{"formula": "SnHgCu2Se4", "sg": "I-4", "xc": "PET-MAD-S 1.6 (machine-learned potential)", "bulk modulus [GPa]": 57}
{"formula": "La6C2InSb", "sg": "Fm-3m", "xc": "MACE-MPA-0 (machine-learned potential)", "energy of formation [eV per atom]": -0.50}